DFT results

We ran r2SCAN+rVV10 on a shorted metal-ferroelectric-metal structure of Pca2_1 ZrO2(001) with Ti-terminated TiN(111) as top and bottom electrodes (8 cation planes thick, rock-salt TiN strained to fit the film, abrupt single-domain model, polarization counted from cubic fluorite, with 1/2 O removed for each outermost cation at its top interface, polarized toward the top interface) (remark: not checked against measurements; a band edge is near the Fermi level in r2SCAN+rVV10, so carriers may spill into the film; electrons in the film probably pin an interface's barrier; a band edge is near the Fermi level in r2SCAN+rVV10, so carriers may spill into the film in the reference capacitor; electrons in the film probably pin an interface's barrier in the reference capacitor) and found that its shift of the top interface's electron barrier from the stoichiometric interface's is -0.03 eV.
When an O atom (bonded to 2 In and 2 Ga; 3.24 Å from the defect) at an O vacancy holding one H (charge +1; as H on metal; the missing O was bonded to 3 In and 1 Ga; nearest metals In at 2.1 Å, Ga at 2.2 Å, In at 2.2 Å, In at 2.5 Å and In at 3.4 Å) in amorphous In-Ga-O with In:Ga = 3:1 is calculated with r2SCAN (remark: not checked against measurements; a learned potential made the glass; without the cell's charged background, about 0.2 eV higher per unit of positive charge; with the core hole its sign may differ), the initial-state O 1s binding-energy shift (relative to its element's mean in the defect-free film) is -0.18 eV and the initial-state O 1s binding-energy shift (relative to the same atom without the defect) is 0.21 eV.
When AlH2(CH3)* → AlH(CH3)* + H* on Al/Ru-terminated RuAl(110) is calculated with RPBE//rev-vdW-DF2 (remark: the top lies below the separated reactants or products), the energy of the transition state relative to the gas-phase reactant is -3.33 eV.
We ran LAK with a full core hole on r2SCAN geometries on an O atom (of a hydroxyl; neighbours Ga at 1.92 Å (which has 5 O), Zn at 2.09 Å (4 O), Zn at 2.13 Å (4 O); H at 0.979 Å; 0.98 Å from the defect) at interstitial H (charge +1; as a hydroxyl; nearest metals Zn at 2.4 Å, Zn at 2.4 Å, Zn at 2.4 Å, Ga at 2.4 Å and In at 2.7 Å) in amorphous InGaZnO4 with a low mass density of 5.53 g cm⁻³ (remark: such values missed their lab check; a learned potential made the glass) and found that its shift of the onset of the O K-edge absorption (relative to the same atom without the defect) is 1.79 eV and its shift of the centroid of the O K-edge absorption (relative to the same atom without the defect) is 0.77 eV.
When O3 on a 2×2 InP(100) surface terminated in P dimers, one H per dimer (molecular adsorption, coverage 0.72 nm⁻²) is calculated with r2SCAN+rVV10 (remark: at best metastable, as a reacted form is lower in r2SCAN+rVV10; a bond of the surface opens), the net Bader charge on the adsorbate is -1.56 e and the vacuum level shift on adsorption is 0.11 eV.
We ran DD-r2SCAN on a defect pair of an oxygen monovacancy and scandium substituting for hafnium in ferroelectric orthorhombic hafnium oxide (most stable geometry for each charge state) (remark: the supercell may bias an open shell's anisotropy; not checked against measurements) and found that its lowest principal value of the elastic dipole (positive if it expands the crystal) (charge 0) is -3.6 eV, its middle principal value of the elastic dipole (positive if it expands the crystal) (charge 0) is -0.7 eV and its highest principal value of the elastic dipole (positive if it expands the crystal) (charge 0) is 1.6 eV.
When the reaction NH3(g) + CH3* → NH2* + CH4(g) (exchange with a surface group; the molecule's H atom bonds to the surface group's C atom, and the rest of the molecule stays on the surface) at a surface Ga atom on otherwise clean GaN(10-10), with one Si atom in the nearest like top site that isn't bonded to the site (a neighbouring N bears H, 1.32 nm² cell) is calculated with HSE06-D3(BJ)//r2SCAN+rVV10 (remark: not checked against measurements; a barrierless path may exist; its electronic state is in doubt), the activation barrier (from the adsorbed state) is 1.13 eV, the transition-state energy (relative to the separated reactants) is -0.84 eV and the reverse barrier (from the adsorbed products) is 0.47 eV.
We ran RPBE//rev-vdW-DF2 on *Ir(CH2CHCH2)3 → *Ir(CH2CHCH2)2(CH2CHCH) + *H on NH*-precovered Ir(111), 3.7 NH* nm⁻² (simulation cell of 1.61 nm² in the surface plane) (remark: the layer rearranges into a lower form than its reference; counts from the reactant's rearranged layer; the top may be too high, as its layer is in a higher form than the reactant's; the search may have missed a lower arrangement of the layer; the barrier may be far too high, as the top wasn't joined to the reactant; the barrier may be too low, as DFT didn't follow the whole path; no saddle, as the path falls straight to the products; the reactant is unbound in this method, so this means little) and found that its energy of the proposed path's top above the adsorbed reactant is 1.54 eV.
When (0001) cleavage through a layer of substitutional Pd on Ru sites in ruthenium (space group P63/mmc) (1 Pd per 4 primitive in-plane unit cells (planar density 3.95 × 10¹⁴ cm⁻²), electrically neutral cell, cleaved between layers initially 2.13 Å apart, Pd on the relaxed fracture surface) is calculated with r2SCAN, the work function (of the face with Pd) is 4.98 eV.
We ran r2SCAN on interstitial hydrogen near the interface between HfO2 and Si(001) (0.6 Å inside a-HfO2, from interface 2, the lower Si(001)/a-HfO2 interface, bonded to 1 O in the +1 charge state and to 1 Si in the -1 state) (remark: one site in one model; shallow levels aren't counted) and found that its stable charge with the Fermi level at the VBM of Si is 1 e and its stable charge with the Fermi level at the CBM of Si is -1 e.
When an O atom (neighbours Ga at 1.84 Å (which has 4 O), Ga at 1.92 Å (5 O), Ga at 1.98 Å (3 O); 3.33 Å from the defect) at an O vacancy holding one H (charge 0; as H on metal; the missing O was bonded to 3 Ga; nearest metals Ga at 1.7 Å, Ga at 2.5 Å, Ga at 2.7 Å, Ga at 3.2 Å and Ga at 3.7 Å) in a-Ga2O3 is calculated with LAK on r2SCAN geometries (remark: a learned potential made the glass; this form is never the stable one in HSE06), the net s spin on the atom (in its PAW sphere) is 0.010 electrons and the net p spin on the atom (in its PAW sphere) is 0.054 electrons.
We ran r2SCAN with HSE06 band edges on vanadium substituting for zinc in Zn4SeS3 (space group P-43m) (ordered alloy) (remark: this method missed its lab check) and found that its highest stable charge is 1 e and its lowest stable charge is 0.00 e.
When Mg diffusion along the coincidence interface of Mo(001) with TiN(001) (8:9 supercell match, relative rotation 45°, with the strain (-0.7% and -0.7%) applied to TiN) is calculated with r2SCAN (remark: this method missed its lab check; an idealized interface), the activation energy including any defect formation (along [010]) is 2.25 eV, the activation energy including any defect formation (along [-100]) is 2.25 eV, the activation energy in the easiest direction minus the bulk's is -2.06 eV and the activation energy in the easiest direction minus the bulk's, plus the segregation energy is -2.84 eV.
When the surface reaction CoI* ⟶ Co* + I* on the Co/Si-terminated CoSi2(110) slab is calculated with RPBE//rev-vdW-DF2, the activation barrier from the adsorbed reactant is 0.23 eV.
We ran rev-vdW-DF2 + harmonic transition-state theory on H out-diffusion at the Mo(111) surface (1.9 hydrogen atoms nm⁻², deeper (2.15–4.3 Å) to shallow (≤ 2.15 Å) subsurface site, each the most stable in its range, no quantum tunneling) (remark: this method missed its lab check) and found that its log10 of the rate constant in s⁻¹ (200 °C) is 10.8, its log10 of the rate constant in s⁻¹ (300 °C) is 11.2 and its log10 of the rate constant in s⁻¹ (400 °C) is 11.6.
When an O atom (neighbours Zn at 1.93 Å (which has 4 O), Zn at 1.99 Å (4 O), Zn at 2.04 Å (4 O), Zn at 2.07 Å (5 O)) in amorphous In-Zn oxide (In:Zn = 1:5) (defect-free, quenched sample 2, 1 eV broadening, energy scale calibrated to ZnO's measured peak) is calculated with LAK with a full core hole on r2SCAN geometries (remark: not checked against measurements; a learned potential made the glass), the peak cross-section of the O K-edge absorption (1st of 4 peaks) is 0.90 Mb, the peak cross-section of the O K-edge absorption (2nd of 4 peaks) is 0.93 Mb, the peak cross-section of the O K-edge absorption (3rd of 4 peaks) is 0.61 Mb and the peak cross-section of the O K-edge absorption (4th of 4 peaks) is 0.38 Mb.
We ran rev-vdW-DF2 on the reaction SiH2Cl2* → SiHCl2* + H* on Si-terminated Mo3Si(110) precovered with 7.4 Br per nm² (1.35 nm² cell) (remark: this method missed its lab check on clean surfaces' barriers; the saddle has no imaginary mode on a rigid slab; the layer rearranges into a higher form than its reference, and a lower one may exist; it binds differently on the clean surface) and found that its energy of the transition state less that on the clean surface, both relative to the gas is 2.18 eV.
When the Ti-N bond cleavage of Ti(OH)3-NHTi(OH)3 by aqueous HO2⁻ with retention of its O-O bond, as a cluster model of the oxidised surface of a nitride of Ti (pathway other than the lowest located, new ligand first coordinates at the metal center, 3 additional waters treated explicitly, 1 molar etchant) is calculated with PBE0-D3(BJ)/SMD//B3LYP-D4 (remark: this method missed its lab check; the metal has fewer neighbors than in many solids, so may react far more easily than its film; the metal may hold too few waters; ωB97M-V's barriers on metals are below measured ones; forms with a further bridge, which can be much lower, were left out), the Gibbs energy barrier at 25 °C (largest rise from the reactants or any minimum reached first) is 23.6 kJ/mol.
We ran r2SCAN on Cr migration by the interstitial mechanism in Ti2N (space group P42/mnm) and found that its magnetic moment of Cr (at the transition state) is 0.32 μB, its relaxation volume (at the transition state) is 9.9 Å³, its shortest Cr-Ti distance (at the transition state) is 2.02 Å and its shortest Cr-N distance (at the transition state) is 2.21 Å.
When CH3 adsorbed at Rh(111) with 2.5 nm⁻² of pre-adsorbed Me-amd (1.57 nm² cell, Me-amd: N,N'-dimethylacetamidinate) is calculated with rev-vdW-DF2 (remark: this method missed its lab check on clean surfaces; the clean surface's cell may differ in width), the change in adsorption energy from the clean surface (positive if weaker) is 0.07 eV.
We ran r2SCAN on F on O's site next to F on O's site in wurtzite BeO (space group P63mc) (in its lowest form at each charge) (remark: not checked against measurements) and found that its relaxation volume (charge 0) is 8.7 Å³, its slope of the formation energy with tensile biaxial strain in the (001) plane (charge 0) is -308 meV/%, its slope of the formation energy with tensile strain under uniaxial stress along [100] (charge 0, minimum over orientations) is -156 meV/% and its slope of the formation energy with tensile strain under uniaxial stress along [100] (charge 0, maximum over orientations) is -91 meV/%.
When the reaction Ti(CH3CH(CH3)O)2* → Ti(CH3CH(CH3)O)(CH3C(CH3)O)* + H* on Si/Ti-terminated Ti5Si3(0001) is calculated with RPBE//rev-vdW-DF2 (remark: the program warned about an electronic state), the activation barrier from the adsorbed reactant is 0.63 eV.
We ran r2SCAN on HSE06 geometries on a defect pair of carbon substituting for nitrogen and carbon substituting for nitrogen in sinoite (disilicon dinitride oxide) (charge -1, spin 1/2, about C1 symmetry, nucleus: Si with 1 O at 1.63 Å, 2 N at 1.73 to 1.74 Å and 1 C at 1.78 Å, 1.78 Å from the atom with the most spin) (remark: the isotropic part lacks core polarization) and found that its isotropic ²⁹Si hyperfine coupling a is 28.8 MHz and its axial ²⁹Si hyperfine coupling b (A∥ = a + 2b) is -1.41 MHz.
When an N atom (in C6H18N3Si; bonded to 2 C and Si) of reacted SiH(NMe2)3 (split into C6H18N3Si (on Pt) and H (on Pt)) on bare Pt(111) (coverage 0.94 per nm²) is calculated with RPBE ΔSCF on r2SCAN+rVV10 geometries (remark: its lab check passed, but had no case like this; other products may be lower; the hole is probably overscreened in this small cell), the core-level N 1s binding energy (from the Fermi level, calibrated to one measured line) is 398.44 eV.
We ran rev-vdW-DF2 on an ordered monolayer of the thiol C10H5F17S (R-SH → RS* + H*, R = 1H,1H,2H,2H-perfluorodecyl, H* on a surface anion) on bare rutile TiO2(110) (remark: this kind of calculation missed its lab check; sensitive to the slab's thickness; at one density or more, protons moved, so the layer isn't quite the equation's product) and found that its packing density with the lowest energy per molecule (out of 2.09, 2.61 and 3.49) is 2.09 molecules/nm².
When the SiF3-SiH3 + ClO⁻ reaction in water (Si–Si bond oxidation, silicon cluster model) (microsolvated by 3 additional H2O, c(etchant) = 1 mol/L, oxidation in multiple steps) is calculated with r2SCAN-D4/SMD//B3LYP-D4 (remark: this method missed its lab check; the change with temperature is unreliable; another saddle is lower in this method; only the oxidant's O transfer was searched, and its Cl transfer may be much faster), the log10 of the Eyring rate per bond in s⁻¹ (80 °C, 1 mol/L of etchant) is 5.8.
We ran PBEsol on Pd4 on S-deficient monolayer MoS2 (freestanding, one S vacancy per 16 top S sites) (lowest-energy structure found, unreacted with the surface) (remark: the same calculation in r2SCAN+rVV10 missed its lab check; the flat form isn't level) and found that its energy per atom relative to the bulk metal is 0.99 eV and its binding energy per atom against free atoms (positive if bound) is 3.45 eV.
We ran r2SCAN-D4/SMD//B3LYP-D4 on scission of the Si–N bond of SiF2–NH in the SiNx ring cluster SiF2NH(SiH2NH) by HF accompanied by H3O⁺ in aqueous solution (associative mechanism, 3 additional explicit waters, preformed etchant complex at 1 mol/L) (remark: this method missed its lab check; in ωB97M-V/SMD it lies below a neighboring minimum, so is no barrier from that side) and found that its Gibbs energy of the first transition state relative to the separated reactants (Si-F forms and H transfer, 25 °C) is 25.2 kJ/mol.
When a defect pair of selenium substituting for arsenic and nitrogen substituting for arsenic in zinc-blende gallium arsenide (charge +1, Cs symmetry, local vibrational mode: the 2nd highest of 3) is calculated with HSE06 at r2SCAN's lattice, the harmonic wavenumber (64-site cell, one k-point) is 460 cm-1.
When a short-circuited Ru(0001)/Hf0.5Zr0.5O2(111)/Ru(0001) capacitor with a polar Pca2_1 film (6 cation planes thick, ordered alloy, hcp Ru strained to fit the film, abrupt single-domain model, polarization counted from cubic fluorite, with Ge in place of all the outermost cations at its top interface) is calculated with r2SCAN+rVV10 (remark: not checked against measurements; such voltages were far off in lab checks, mostly with the wrong sign), the built-in voltage (top electron barrier minus bottom, at zero displacement field) is 0.46 V.
When an O atom (bonded to 1 In and 3 Zn; 2.81 Å from the defect) at interstitial H (charge +1; as a hydroxyl; nearest metals In at 2.4 Å, Zn at 2.4 Å, Zn at 2.5 Å, Zn at 2.6 Å and Zn at 2.7 Å) in amorphous InGaZnO_x (In/Ga/Zn molar ratio 2/1/3) is calculated with r2SCAN (remark: not checked against measurements; a learned potential made the glass; without the cell's charged background, about 0.2 eV higher per unit of positive charge; with the core hole its sign may differ), the initial-state O 1s binding-energy shift (relative to its element's mean in the defect-free film) is -0.47 eV and the initial-state O 1s binding-energy shift (relative to the same atom without the defect) is 0.05 eV.
When Si–C scission (cluster: Si(OH)3-CH3, model for: low-k OSG, etchant: aq. OH⁻) (no further explicit waters, etchant at 1 mol/L, associative path) is calculated with ωB97M-V/C-PCM//B3LYP-D4 (remark: this method missed its lab check; B3LYP-D4 and ωB97M-V disagree, so the saddle may be misplaced; with so few waters the barrier may be far off), the Gibbs energy barrier at 25 °C (largest rise from the reactants or any minimum reached first) is 99.7 kJ/mol and the log10 of the Eyring rate per bond in s⁻¹ (25 °C, 1 mol/L of etchant) is -4.7.